According to PBEsol ΔSCF on r²SCAN+rVV10 geometries, a C atom (in C8H14HfNO; bonded to 3 H and N; one of 2 alike) of the adsorbed product of the step O-Hf(C5H5)(NMe2)2* + MeOH → O-Hf(C5H5)(NMe2)(OMe)* + HNMe2 (earlier: HfCp(NMe2)3 binds at O-H and loses NMe2 as HNMe2) on α-cristobalite SiO2(101) with 4.9 single silanols per nm² (coverage 0.61 per nm²) (remark: not checked against measurements; the product may have lower forms) has a core-level C 1s binding-energy shift (relative to C bonded to 3 H and N in gaseous HfCp(NMe2)3) of 0.10 eV.